Calculated properties

| crystal | system | method | remark | result |
|---|---|---|---|---|
| non-crystalline In-Ga oxide of metal composition In:Ga = 1:5 | Ga atom (bonded to 4 O; to 5 O without the defect; 3.94 Å from the defect) at an O vacancy holding one H (charge +1; as H on metal; the missing O was bonded to 1 In and 2 Ga; nearest metals Ga at 1.7 Å, In at 2.2 Å, Ga at 2.8 Å, Ga at 3.0 Å and Ga at 3.3 Å) | HSE06 on r2SCAN geometries | such values missed their lab check; a learned potential made the glass; includes a lasting rearrangement of the glass | C_Q(⁷¹Ga) 20.5 MHz |
| amorphous Ga2O3 | Ga atom (neighbours O at 1.83, 1.86 and 1.87 Å; H at 1.55 Å; nearest metal Ga at 3.04 Å; 1.55 Å from the defect) at an O vacancy with one H 2.9 Å away (charge -1; as H on metal; the missing O was bonded to 3 Ga; the metals nearest to the vacant site are Ga at 1.3 Å, Ga at 1.6 Å, Ga at 2.6 Å, Ga at 3.5 Å and Ga at 3.5 Å) | LAK on r2SCAN geometries | such values missed their lab check; a learned potential made the glass; metals trap two of the electrons | C_Q(⁷¹Ga) 15.1 MHz; η (EFG) 0.85 |
| amorphous Ga-Zn oxide (Ga:Zn = 5:1) | Ga atom (bonded to 4 O at 1.80 to 1.89 Å) (the higher in coupling of 2 such), defect-free, quenched sample 4 | r²SCAN | such values missed their lab check; a learned potential made the glass | C_Q(⁷¹Ga) 17.0 MHz; η (EFG) 0.40 |
| amorphous In-Ga-Zn oxide (In:Ga:Zn = 1:4:1) | Ga atom (bonded to 4 O; 3.04 Å from the defect) at interstitial H (charge +1; as a hydroxyl; nearest metals Ga at 2.3 Å, In at 2.8 Å, Ga at 3.0 Å, Zn at 3.1 Å and Ga at 3.2 Å) | LAK on r2SCAN geometries | such values missed their lab check; a learned potential made the glass; includes a lasting rearrangement of the glass | C_Q(⁷¹Ga) 13.1 MHz |
| non-crystalline Ga-Zn oxide of metal composition Ga:Zn = 2:1 | Ga atom (bonded to 4 O; 3.65 Å from the defect) at interstitial H (charge -1; as H on metal; nearest metals Ga at 1.5 Å, Zn at 2.4 Å, Ga at 2.5 Å, Ga at 2.9 Å and Ga at 3.3 Å) | HSE06 on r2SCAN geometries | such values missed their lab check; a learned potential made the glass; usually not the lowest form at this charge | C_Q(⁷¹Ga) 14.5 MHz |
| non-crystalline In–Ga–Zn oxide with [In]:[Ga]:[Zn] = 2:3:1 | Ga atom (bonded to 4 O at 1.77 to 1.92 Å), defect-free, quenched sample 7 | r²SCAN | such values missed their lab check; a learned potential made the glass | C_Q(⁷¹Ga) -26.3 MHz; η (EFG) 0.64 |
| amorphous In-Ga-Zn oxide (In:Ga:Zn = 2:1:3) | Ga atom (bonded to 4 O; 2.07 Å from the defect) at an O vacancy (charge +2; the missing O was bonded to 2 Ga and 2 Zn; nearest metals Ga at 2.1 Å, Zn at 2.2 Å, Zn at 2.4 Å, Ga at 2.4 Å and Zn at 3.2 Å) | HSE06 on r2SCAN geometries | such values missed their lab check; a learned potential made the glass | C_Q(⁷¹Ga) 33.2 MHz |
| non-crystalline In–Ga–Zn oxide with [In]:[Ga]:[Zn] = 1:2:1 | Ga atom (bonded to 5 O; 3.12 Å from the defect) at interstitial H (charge +1; as a hydroxyl; nearest metals Ga at 2.5 Å, In at 2.7 Å, In at 3.0 Å, Zn at 3.0 Å and Ga at 3.1 Å) | HSE06 on r2SCAN geometries | such values missed their lab check; a learned potential made the glass | C_Q(⁷¹Ga) -11.5 MHz |